Computed values

diamond(100)-2×1 with two H per surface dimer, one on each atom, etch step H2O2(g) → H2O (near the surface, with no covalent bond to it) + O (on a further C and a further H), with the surface's C-H parted (the first reaction of H2O2 near the C-C dimer bond of (*C)2(*CH)CH), 1.01 nm² surface cell by r²SCAN+rVV10 → Bader charge of the reacting C atom at the transition state 0.01 e